crystal; space group; case; measured; method; result
Bi2Al4InSb3; R3m; -; -; r2SCAN+rVV10; formation energy -0.1 eV per atom
AlMgF5; C2/c; -; -; DFT-HSE06; calculated band gap 9.4 eV
Pd3CaO4(211); Pm-3n; -; -; DFT-r2SCAN; surface energy 1.5 J/m²
zinc-blende MgSe; F-43m; temperature: 300; -; DFT-r2SCAN; "lattice thermal conductivity in its best direction at 300 K by the Boltzmann equation in r2SCAN 26.93 W/(m K); mean lattice thermal conductivity with one isotope of each element at 300 K by the Boltzmann equation in r2SCAN 29.90 W/(m K); share of the heat-carrying phonons' scattering that is by four-phonon collisions at 300 K by the Boltzmann equation in r2SCAN 15.6 %; free path beyond which half of the heat is carried at 300 K by the Boltzmann equation in r2SCAN 88.6 nm; lattice thermal conductivity along a at 300 K by the Boltzmann equation in r2SCAN 26.93 W/(m K); lattice thermal conductivity along b at 300 K by the Boltzmann equation in r2SCAN 26.93 W/(m K)"
Bi3SrBa6F8(101); Pbam; -; -; r2SCAN+rVV10; surface energy 0.7 J/m²
AlMgLaS4; Imma; -; -; time-dependent r2SCAN; main peak of electron energy loss by TDDFT 18.1 eV
Al14Zn3Ta2Ge; P4/nmm; -; -; r2SCAN, from the optical spectrum; plasma energy of the free electrons 5.22 eV
MgCaLiAsTe; P3m1; -; -; DFT-r2SCAN; bulk modulus 45 GPa
SiAs2Se4; Pccm; -; -; rev-vdW-DF2; magnetic moment 0.0 μB per atom
AgYO2; P21/c; -; -; r2SCAN, Reuss's bound at 300 K; Reuss bulk modulus at 300 K by r2SCAN 112.0 GPa
YCaTe2; P4/mmm; -; -; DFT-r2SCAN; "density 5.24 g/cm³; energy above competing phases 35 meV/atom; cohesive energy 4.39 eV/atom; states at Fermi level 0.34 per eV per atom"
Ga3Hg2Cu3Ge4Te16; P-4; -; -; DFT-r2SCAN; lattice thermal conductivity in its best direction at 300 K by the Boltzmann equation in r2SCAN 1.43 W/(m K)
Zr6Al3BC7; R3m; -; -; DFT-r2SCAN; bulk modulus 201 GPa
WTiYO5N; Pna21; -; -; HSEsol; formation energy -2.7 eV per atom
Mo8Si15; I4/mmm; -; -; DFT-r2SCAN; formation energy -0.4 eV per atom
WSi2; P63/mmc; -; WSi2 (hexagonal, P6222): band gap = 0.4 eV (film, thermal gap from intrinsic region above 800 K, metastable phase, sheet resistivity vs temperature); DFT-HSE06; calculated band gap 0.0 eV